First-principles data

According to DFT (PBEsol), a sheet of Mo2SSe3 (-1.5% uniaxial strain along a shortest lattice vector) has a lattice parameter a of 3.186 Å, a lattice constant b of 5.615 Å, a mean nearest-neighbor separation of 2.448 Å, a height difference Δz between the highest and lowest atoms of 3.392 Å, a shortest bond length from S to its first coordination sphere of 2.387 Å and a first-shell S bond distance (max.) of 2.392 Å.
At the rev-vdW-DF2 level, CdI2 in R-3m (at 3 GPa) shows a lattice parameter a of 4.139 Å, a c of 19.56 Å, a ρ_calc of 6.289 g/cc, a mean nearest-neighbor separation of 2.957 Å and an avg. NN distance at the Cd site (6 neighbors) of 2.957 Å. In experiments on CdI2 (α (C6), P-3m1) at ambient pressure, the density is 5.67 g/cm³.
According to DFT (PBE), ScCo4Si in P-6m2 (-1.2% biaxial strain in the (0001) plane) has a lattice parameter a of 4.829 Å, a c of 3.819 Å, a ρ_calc of 6.647 g/cc, a mean nearest-neighbor separation of 2.435 Å, a shortest bond length from Co to its first coordination sphere of 2.364 Å and a first-shell Co bond distance (max.) of 2.416 Å.
At the r2SCAN meta-GGA level, the tantalum niobium vanadium nitride TaNb₃VN₅ in Cm, monoclinic ((001) in-plane biaxial strain of -2.4%) shows a lattice parameter a of 7.411 Å, a lattice constant b of 2.849 Å, a c of 9.991 Å, a ρ_calc of 9.559 g/cc, a mean nearest-neighbor separation of 2.138 Å and a shortest bond length from Nb to its first coordination sphere of 2.132 Å.
At the DFT (PBE) level, the gallium iron oxide GaFeO₃ in R32, rhombohedral (remark: not the ground state) shows a lattice parameter a of 5.109 Å, a c of 13.75 Å, a ρ_calc of 5.564 g/cc, a mean nearest-neighbor separation of 1.967 Å, a shortest bond length from Ga to its first coordination sphere of 1.955 Å and a first-shell Ga bond distance (max.) of 2.114 Å. Experimentally, GaFeO3 (orthorhombic, Pna21) has a density of 5.53 g/cm³ (single crystal, X-ray density, Ga(2-x)Fe(x)O3 with x near 1, X-ray diffraction).
According to DFT (PBEsol), In3Ag5O4 in C2/m has a lattice parameter a of 10.49 Å, a lattice constant b of 6.241 Å, a c of 7.598 Å, a ρ_calc of 7.116 g/cc, a mean nearest-neighbor separation of 2.280 Å and a lattice parameter β (conventional cell) of 117.2 degrees.
At the r2SCAN meta-GGA level, InZnSiN₃ in Cc, monoclinic shows a lattice parameter a of 9.748 Å, a lattice constant b of 5.640 Å, a c of 5.170 Å, a ρ_calc of 5.848 g/cc, a mean nearest-neighbor separation of 1.847 Å and a lattice parameter β (conventional cell) of 90.08 degrees.
According to r2SCAN meta-GGA, the iridium platinum palladium silicide IrPt₂PdSi₄ in Pm, monoclinic ((001) in-plane biaxial strain of +1%) has a lattice parameter a of 5.579 Å, a lattice constant b of 3.597 Å, a c of 5.960 Å, a ρ_calc of 11.12 g/cc, a mean nearest-neighbor separation of 2.414 Å and a shortest bond length from Pd to its first coordination sphere of 2.418 Å.
At the r2SCAN meta-GGA level, the lead zinc telluride Pb₂ZnTe₃ in I4/mmm, tetragonal (at 1 gigapascals) shows a lattice parameter a of 4.498 Å, a c of 18.33 Å, a ρ_calc of 7.721 g/cc, a mean nearest-neighbor separation of 2.881 Å, a shortest bond length from Te to its first coordination sphere of 2.720 Å and a first-shell Te bond distance (max.) of 3.181 Å.
At the DFT (PBEsol) level, the bismuth cobalt nickel oxide Bi₂CoNiO₆ in P4mm, tetragonal shows a lattice parameter a of 3.681 Å, a c of 8.378 Å, a ρ_calc of 9.236 g/cc and a mean nearest-neighbor separation of 1.968 Å.
According to DFT (PBE), KBaSnBiO₆ in F4̄3m, cubic (at 12 gigapascals) has a lattice parameter a of 8.190 Å, a ρ_calc of 7.255 g/cc, a mean nearest-neighbor separation of 2.206 Å and an avg. NN distance at the Sn site (6 neighbors) of 2.028 Å.
According to DFT (PBEsol), Sc4InN5 in R-3m (+1.5% biaxial strain in the (0001) plane) has a lattice parameter a of 3.246 Å, a c of 38.56 Å, a ρ_calc of 5.163 g/cc, a mean nearest-neighbor separation of 2.262 Å, a shortest bond length from N to its first coordination sphere of 2.240 Å and a first-shell N bond distance (max.) of 2.318 Å.